Simulation summary

Cu<sub>7</sub>Al (space group Fm-3m, no. 225), in the unit cell of Rh<sub>7</sub>Al
functional: SCAN
density of states within about 0.2 eV of the Fermi level: 0.263 states/eV per atom

Ba<sub>2</sub>Al<sub>3</sub>Si (space group P-6m2, no. 187), in the unit cell of Ba<sub>2</sub>Ga<sub>3</sub>Si
functional: AM05
density of states within about 0.2 eV of the Fermi level: 0.735 states/eV per atom

HfTaSi (space group P4/nmm, no. 129)
functional: LDA
density of states within about 0.2 eV of the Fermi level: 0.415 states/eV per atom

Rb<sub>2</sub>AuBr<sub>3</sub>Cl (space group Amm2, no. 38)
functional: LDA+SOC
density of states within about 0.2 eV of the Fermi level: 0.461 states/eV per atom

Ca<sub>2</sub>PdNiZn (space group Imm2, no. 44), (001) plane strained biaxially by +3%, remaining dimensions unchanged
functional: PBEsol
density of states within about 0.2 eV of the Fermi level: 0.487 states/eV per atom
energy relative to the unstrained cell: 15.13 meV/atom
mean in-plane stress, positive in tension: 3.893 GPa

Zr<sub>6</sub>CuAg (space group Pm-3, no. 200)
functional: r²SCAN
density of states within about 0.2 eV of the Fermi level: 1.222 states/eV per atom

A15 Nb<sub>3</sub>Sn, +1.6% strain along the [001] axis, no transverse cell relaxation
functional: WC
density of states within about 0.2 eV of the Fermi level: 1.387 states/eV per atom

Pt (space group Fm-3m), +1% uniaxial strain along [001]
functional: r²SCAN
density of states within about 0.2 eV of the Fermi level: 1.749 states/eV per atom
mean Fermi velocity: 4.360 10⁵ m/s
Drude plasma energy (mean over directions): 8.890 eV
Drude plasma energy (in the basal plane): 8.879 eV
Drude plasma energy (along c): 8.914 eV
resistivity times mean free path, ρλ (mean over directions): 3.582 10⁻¹⁶ Ω m²
expt.: unstrained Pt (Fm-3m): plasma energy = 5.1 eV, plasma energy = 6.6 eV (300 K, infrared Drude fit)